oxygen vacancy in amorphous indium–zinc oxide (In:Zn atomic ratio 1:2), independent structural model 5 with 156 atoms by DD-PBE0 + transition-state theory with r²SCAN prefactors (remark: a learned potential made the glass; not checked against measurements; corrected for the glass's own relaxation) -> Ea of defect diffusion in charge state +2, 100–400 °C 1.48 eV, log10 of the diffusion pre-exponential factor D0 in cm²/s, charge state +2, 100 to 400 °C 0.1
hydrogen interstitial defect in a-In-Si-O, In/Si = 14/1, independent structural model 4 with 152 atoms by DD-PBE0 + transition-state theory with r²SCAN prefactors (remark: a learned potential made the glass; the activation energy is too high, to judge by measurements on In-Ga-Zn oxides) -> Ea of defect diffusion in charge state +1, 100–400 °C 1.02 eV, log10 of the diffusion pre-exponential factor D0 in cm²/s, charge state +1, 100 to 400 °C -1.5